Simulation summary

According to r²SCAN+rVV10 shifted to the HSE06 gap, S4 Sn1 Tl4 (space group P2_1/c) has a refractive index at long wavelengths of 2.82, an electronic permittivity of 7.94, a refractive index at 589 nm of 3.24, a birefringence at long wavelengths of 0.096, a birefringence at 589 nm of 0.159 and an onset of direct absorption at 1 per μm of 2.31 eV.

At the r²SCAN level, Ca2 Mg3 Si4 (space group C2/m) shows a states at the Fermi level of 0.28 per eV per atom.